Calculated properties

Formula & Space group & Functional & Result \\
\hline
Pb$_{2}$SSe & Pmn2$_{1}$, orthorhombic & PBEsol & G$_{Hill}$ 27.34 GPa; E$_{VRH}$ 70.03 GPa; Voigt-Reuss-Hill Poisson ratio ν$_{VRH}$ 0.281; longitudinal sound speed in the polycrystalline material 3.332 km/s; speed of sound (shear waves, polycrystal) 1.839 km/s; θ$_{D}$^el 203.4 K \\
In5As3Sb2 & Cm & PET-MAD-S 1.6 (machine-learned potential) & G$_{Hill}$ 23.01 GPa; E$_{VRH}$ 59.85 GPa; Voigt-Reuss-Hill Poisson ratio ν$_{VRH}$ 0.300; estimated Vickers hardness (empirical correlation) 3.475 GPa; longitudinal sound speed in the polycrystalline material 3.792 km/s; speed of sound (shear waves, polycrystal) 2.026 km/s \\
V$_{2}$Fe$_{2}$BiSb & P$\bar{4}$m2, tetragonal & r²SCAN & G$_{Hill}$ 49.65 GPa; E$_{VRH}$ 135.3 GPa; alloy formation enthalpy from the F$\bar{4}$3m parent compounds VFeSb and VFeBi 4.761 meV/atom; Voigt-Reuss-Hill Poisson ratio ν$_{VRH}$ 0.362; longitudinal sound speed in the polycrystalline material 5.009 km/s; speed of sound (shear waves, polycrystal) 2.327 km/s \\
Ge$_{3}$C & R3m, rhombohedral & PET-OMAD-S (machine-learned potential) & G$_{Hill}$ 43.66 GPa; E$_{VRH}$ 113.7 GPa; single-crystal elastic constant C11 153.2 GPa; single-crystal elastic constant C12 53.78 GPa; single-crystal elastic constant C13 62.46 GPa; single-crystal elastic constant C33 206.1 GPa \\